Q: What does LDA give for LiBS4 (C2/c)?
A: The TD-DFT optical penetration depth δ_p at λ = 30.4 nm is 247.8 nm, the TD-DFT optical penetration depth δ_p at λ = 58.4 nm is 16.1 nm, the R(30.4 nm) from TDDFT is 0.25 %, the R(58.4 nm) from TDDFT is 11.4 % and the 1/e absorption depth at 30.4 nm normalised to that at 58.4 nm is 15.4.

Q: What does r²SCAN give for Os4B4H (P-3m1)?
A: The TD-DFT optical penetration depth δ_p at λ = 30.4 nm is 22.1 nm, the TD-DFT optical penetration depth δ_p at λ = 58.4 nm is 4.6 nm, the R(30.4 nm) from TDDFT is 1.74 % and the R(58.4 nm) from TDDFT is 41.9 %.

Task: estimate the LDA result for MoTaB2 (Amm2).
Answer: TD-DFT optical penetration depth δ_p at λ = 30.4 nm 8.9 nm, TD-DFT optical penetration depth δ_p at λ = 58.4 nm 6.4 nm, R(30.4 nm) from TDDFT 1.96 % and R(58.4 nm) from TDDFT 39.3 %

Q: What does LDA give for lithium hexathiohypodiphosphate (P-31m)?
A: The TD-DFT optical penetration depth δ_p at λ = 30.4 nm is 369.0 nm, the TD-DFT optical penetration depth δ_p at λ = 58.4 nm is 19.9 nm, the R(30.4 nm) from TDDFT is 0.21 %, the R(58.4 nm) from TDDFT is 9.1 % and the 1/e absorption depth at 30.4 nm normalised to that at 58.4 nm is 18.5.

Task: estimate the LDA result for ScU2B6C3 (P6/mmm).
Answer: TD-DFT optical penetration depth δ_p at λ = 30.4 nm 13.0 nm, TD-DFT optical penetration depth δ_p at λ = 58.4 nm 9.7 nm, R(30.4 nm) from TDDFT 2.44 % and R(58.4 nm) from TDDFT 11.5 %

Task: estimate the LDA result for LiMgSBr (P4/nmm).
Answer: TD-DFT optical penetration depth δ_p at λ = 30.4 nm 225.0 nm, TD-DFT optical penetration depth δ_p at λ = 58.4 nm 20.4 nm, R(30.4 nm) from TDDFT 0.19 %, R(58.4 nm) from TDDFT 5.8 % and 1/e absorption depth at 30.4 nm normalised to that at 58.4 nm 11.0